Simulation summary

According to r²SCAN on r²SCAN+rVV10 geometries, a free-standing brookite TiO2 nanosheet with (001) faces and 3 cation layers (Miller indices referred to a 9.2 × 5.4 × 5.1 Å cell, clean surface) (remark: not checked against measurements; it may have no barrier to the lower form; these methods wrongly put other TiO2 phases below rutile; only metastable) has a relative energy with respect to the bulk rutile phase (P42/mnm) of 639.1 meV per cation.